Computed values

orthorhombic Ag₂InF₅ in Cmcm
functional: r2SCAN meta-GGA
calculated least direct gap: 1.71 eV

monoclinic C₅H₁₁ClN₄O in P2₁
functional: HSE06 hybrid DFT
calculated least direct gap: 5.40 eV
calculated band gap with spin-orbit coupling: 5.32 eV

rhombohedral AgZnF₆ in R3̄
functional: HSE06 hybrid DFT
calculated least direct gap: 1.67 eV

trigonal Ba₂Cd₂O₂TeS in P3m1
functional: HSE06 hybrid DFT
calculated least direct gap: 1.53 eV
calculated band gap with spin-orbit coupling: 1.23 eV
calculated least direct gap with spin-orbit coupling: 1.23 eV